First-principles data

We ran DD-PBE0 on HSE06 geometries on interstitial Mo in wurtzite GaN (space group P63mc) (charge +3, spin 3/2, about Cs symmetry, nucleus: Ga with 4 N at 1.94 to 1.96 Å, 3.89 Å from the atom with the most spin) (remark: the isotropic part lacks core polarization) and found that its A<sub>iso</sub>(⁶⁹Ga) is 14.2 MHz and its axial hyperfine coupling constant b of ⁶⁹Ga (with A∥ = a + 2b) is 1.55 MHz.